Simulation summary

HISS gives a Si vacancy near the interface of nitrided SiO2 on the polar faces of 4H-SiC (0.6 Å into the 4H-SiC from interface 1, the Si face, (0001), of 4H-SiC against nitrided SiO2, at a site bonded to 3 C + 1 N) (remark: one site in one model; a metastable level in HSE06; the defect moves or rebonds away from this site; a broken-symmetry spin state; the same calculation in HSE06 missed its lab check) a transition level above valence band of 4H-SiC (+1/-1) of 2.24 eV and a transition level above valence band of 4H-SiC (0/-1) of 2.01 eV.